We ran RPBE on C₂H₂ on Ir(111) precovered with 0.25 ML O in fcc sites, (2×2) cell (undissociated, 0.98 molecules/nm²) (remark: not checked against measurements; a bond of the surface opens) and found that its E_ads (negative for stable adsorption) is -2.32 eV.
We ran r2SCAN+rVV10 on BCl₃ adsorbate on a hydroxylated monoclinic HfO₂(-111) surface with terminal and bridging OH coverages of 2.3 and 2.3 per nm², respectively (undissociated, 0.76 molecules/nm²) (remark: not checked against measurements; a bond of the surface opens) and found that its E_ads (negative for stable adsorption) is -2.38 eV.